DFT results

rev-vdW-DF2 run on Ti(N(CH3)2)Cl adsorbed on Si/Ti-terminated Ti5Si3(0001) (remark: the program warned about an electronic state) finished: d_min(Ti_ads-Ti_surf) = 2.60 Å, minimum bond length from adsorbed-species titanium to surface silicon = 2.61 Å, minimum bond length from adsorbed-species nitrogen to surface titanium = 2.13 Å, minimum bond length from adsorbed-species chlorine to surface titanium = 2.50 Å, Ti–N bond length in the adsorbate = 2.11 Å, largest C-N bond length inside the adsorbate = 1.48 Å